Crystal & System & Theory & F$_{restoring}$ on Cu at t = 13.95 fs [eV/Å] & F$_{restoring}$ on Cu at t = 24.95 fs [eV/Å] & F$_{restoring}$ on Cu at t = 40.35 fs [eV/Å] & F$_{restoring}$ on Cu at t = 55.75 fs [eV/Å] & F$_{restoring}$ on Cu at t = 73.35 fs [eV/Å] & F$_{restoring}$ on Cu at t = 97.55 fs [eV/Å] \\
\hline
pristine Cu(111) after an uptake of 13.7 H atoms nm⁻² & recoil ejection of Cu from the surface, kick along the outward normal to the Cu atom, which has 9 Cu-Cu and 3 Cu-H bonds to the surface and lies 0.79 Å below the highest atom, 0.66 nm² cell at 0 K, one trajectory after a recoil of 5.653 eV & r2SCAN molecular dynamics & 0.98 & 1.26 & 1.81 & 2.33 & 2.10 & 1.47 \\